Calculated properties

| Crystal | Symmetry | Method | Remark | ΔE_mix vs. C2/m MnFe₄ and C2/m MnCo₄ [meV/atom] |
|---|---|---|---|---|
| MnFe2Co2 | P-1 | BEEF-vdW | doubtful: it includes the strain energy of another functional's geometry | -41.27 |